First-principles data

Task: estimate the r²SCAN result for Zr substituting for Ni at the Σ5 (210)[001] symmetric tilt grain boundary in CsCl-type NiAl (one Zr atom per 0.37 nm² of boundary, pulled along its normal at 0 K with the lateral lattice held, 88-site bicrystal 5.7 Å across at its narrowest with boundaries 14 Å apart, strain counted from the clean bicrystal's length) (remark: a rearranged structure's, as it gave way in part first, so it may depend much on the loading steps).
Answer: distance between the Al-Ni neighbours that the load stretches most (at the highest stress) 4.71 Å, radius of the largest void, to the nearest nucleus, at the highest stress 2.9 Å and maximum relative lateral slip of neighbor atoms at the stress maximum 2.2 Å